DFT results

We ran r²SCAN on an O atom (neighbours Ga at 1.88 Å (which has 3 O), Zn at 1.97 Å (4 O), Zn at 2.03 Å (5 O), In at 2.20 Å (5 O); 3.29 Å from the defect) at an O vacancy holding one H (charge 0; as H on metal; the missing O was bonded to 1 In, 1 Ga and 2 Zn; nearest metals Zn at 2.0 Å, Zn at 2.0 Å, Ga at 2.5 Å, In at 2.6 Å and Ga at 3.3 Å) in amorphous InGaZnO$_{4}$ (remark: not checked against measurements; a learned potential made the glass; this form is never the stable one in HSE06) and found that its isotropic ¹⁷O hyperfine constant a$_{iso}$ is -55.8 MHz, its smallest-magnitude ¹⁷O A-tensor principal component is -45.8 MHz, its intermediate-magnitude principal value of the ¹⁷O hyperfine tensor is -46.0 MHz and its ¹⁷O hyperfine coupling A$_{zz}$ (largest-magnitude principal value) is -75.7 MHz. We ran r²SCAN on an O atom (neighbours Ga at 1.89 Å (which has 3 O), Zn at 2.01 Å (4 O), Zn at 2.03 Å (4 O), Zn at 2.03 Å (4 O); 3.18 Å from the defect) at an O vacancy holding one H (charge 0; as H on metal; the missing O was bonded to 2 Ga and 1 Zn; nearest metals Ga at 1.8 Å, Ga at 1.8 Å, Zn at 1.9 Å, Zn at 3.3 Å and Zn at 3.4 Å) in non-crystalline Ga-Zn oxide of metal composition Ga:Zn = 1:5 (remark: not checked against measurements; a learned potential made the glass; it may ionize in a larger cell; this form is never the stable one in HSE06) and found that its isotropic ¹⁷O hyperfine constant a$_{iso}$ is -48.3 MHz, its smallest-magnitude ¹⁷O A-tensor principal component is -37.6 MHz, its intermediate-magnitude principal value of the ¹⁷O hyperfine tensor is -38.1 MHz and its ¹⁷O hyperfine coupling A$_{zz}$ (largest-magnitude principal value) is -69.3 MHz. When an O atom (neighbours Ga at 1.84 Å (which has 3 O), Ga at 1.88 Å (5 O), Ga at 1.98 Å (3 O); 2.39 Å from the defect) at an O vacancy with one H 3.4 Å away (charge 0; as H on metal; the missing O was bonded to 3 Ga; the metals nearest to the vacant site are Ga at 2.2 Å, Ga at 2.4 Å, Ga at 2.6 Å, Ga at 3.1 Å and Ga at 3.3 Å) in amorphous Ga$_{2}$O$_{3}$ is calculated with HSE06 on r2SCAN geometries (remark: not checked against measurements; a learned potential made the glass; this form is never the stable one in HSE06), the isotropic ¹⁷O hyperfine constant a$_{iso}$ is -87.0 MHz, the smallest-magnitude ¹⁷O A-tensor principal component is -76.0 MHz, the intermediate-magnitude principal value of the ¹⁷O hyperfine tensor is -77.0 MHz and the ¹⁷O hyperfine coupling A$_{zz}$ (largest-magnitude principal value) is -107 MHz. We ran LAK on r2SCAN geometries on an O atom (neighbours Zn at 1.97 Å (which has 4 O), In at 2.22 Å (4 O), In at 2.26 Å (5 O), In at 2.30 Å (5 O); 4.16 Å from the defect) at an O vacancy holding one H (charge 0; as H on metal; the missing O was bonded to 3 In; nearest metals In at 2.0 Å, In at 2.3 Å, Zn at 2.8 Å, In at 2.8 Å and Zn at 3.2 Å) in amorphous In-Zn oxide (In:Zn = 1:1) (remark: not checked against measurements; a learned potential made the glass; it may ionize in a larger cell; this form is never the stable one in HSE06) and found that its isotropic ¹⁷O hyperfine constant a$_{iso}$ is -102 MHz, its smallest-magnitude ¹⁷O A-tensor principal component is -90.0 MHz, its intermediate-magnitude principal value of the ¹⁷O hyperfine tensor is -90.0 MHz and its ¹⁷O hyperfine coupling A$_{zz}$ (largest-magnitude principal value) is -126 MHz. We ran HSE06 on r2SCAN geometries on an O atom (neighbours Ga at 1.85 Å (which has 5 O), Ga at 1.87 Å (5 O), Ga at 1.88 Å (3 O); 5.05 Å from the defect) at an O vacancy holding one H (charge 0; as H on metal; the missing O was bonded to 3 Ga; nearest metals Ga at 2.1 Å, Ga at 2.3 Å, Ga at 2.5 Å, Ga at 3.2 Å and In at 3.4 Å) in non-crystalline In-Ga oxide of metal composition In:Ga = 1:5 (remark: not checked against measurements; a learned potential made the glass; this form is never the stable one in HSE06) and found that its isotropic ¹⁷O hyperfine constant a$_{iso}$ is -28.0 MHz, its smallest-magnitude ¹⁷O A-tensor principal component is -17.2 MHz, its intermediate-magnitude principal value of the ¹⁷O hyperfine tensor is -17.4 MHz and its ¹⁷O hyperfine coupling A$_{zz}$ (largest-magnitude principal value) is -49.6 MHz. We ran LAK on r2SCAN geometries on an O atom (neighbours Ga at 1.82 Å (which has 4 O), Ga at 1.85 Å (3 O), Zn at 1.90 Å (4 O); 3.31 Å from the defect) at an O vacancy holding one H (charge 0; as H on metal; the missing O was bonded to 3 Ga; nearest metals Ga at 1.9 Å, Ga at 2.0 Å, Ga at 2.4 Å, Zn at 2.9 Å and Zn at 3.4 Å) in amorphous Ga-Zn oxide (Ga:Zn = 1:1) (remark: not checked against measurements; a learned potential made the glass; it may ionize in a larger cell; this form is never the stable one in HSE06) and found that its isotropic ¹⁷O hyperfine constant a$_{iso}$ is -102 MHz, its smallest-magnitude ¹⁷O A-tensor principal component is -95.0 MHz, its intermediate-magnitude principal value of the ¹⁷O hyperfine tensor is -95.0 MHz and its ¹⁷O hyperfine coupling A$_{zz}$ (largest-magnitude principal value) is -116 MHz. When an O atom (neighbours Ga at 1.82 Å (which has 3 O), Ga at 1.83 Å (4 O), Zn at 2.08 Å (5 O); 3.19 Å from the defect) at an O vacancy holding one H (charge 0; as H on metal; the missing O was bonded to 1 Ga and 2 Zn; nearest metals Zn at 1.6 Å, Zn at 2.0 Å, Ga at 2.3 Å, In at 3.1 Å and Ga at 3.4 Å) in amorphous In-Ga-Zn oxide (In:Ga:Zn = 5:1:3) is calculated with LAK on r2SCAN geometries (remark: not checked against measurements; a learned potential made the glass; it may ionize in a larger cell; this form is never the stable one in HSE06), the isotropic ¹⁷O hyperfine constant a$_{iso}$ is -57.1 MHz, the smallest-magnitude ¹⁷O A-tensor principal component is -48.6 MHz, the intermediate-magnitude principal value of the ¹⁷O hyperfine tensor is -48.9 MHz and the ¹⁷O hyperfine coupling A$_{zz}$ (largest-magnitude principal value) is -74.0 MHz. When an O atom (neighbours Ga at 1.93 Å (which has 4 O), In at 2.10 Å (3 O), In at 2.10 Å (5 O), Zn at 2.30 Å (5 O); 3.19 Å from the defect) at an O vacancy holding one H (charge 0; as H on metal; the missing O was bonded to 3 In and 1 Zn; nearest metals In at 1.9 Å, In at 2.4 Å, Zn at 2.5 Å, In at 2.6 Å and Zn at 3.6 Å) in non-crystalline In–Ga–Zn oxide with [In]:[Ga]:[Zn] = 4:2:3 is calculated with r²SCAN (remark: not checked against measurements; a learned potential made the glass; it may ionize in a larger cell; this form is never the stable one in HSE06), the isotropic ¹⁷O hyperfine constant a$_{iso}$ is -60.8 MHz, the smallest-magnitude ¹⁷O A-tensor principal component is -50.9 MHz, the intermediate-magnitude principal value of the ¹⁷O hyperfine tensor is -51.0 MHz and the ¹⁷O hyperfine coupling A$_{zz}$ (largest-magnitude principal value) is -80.7 MHz.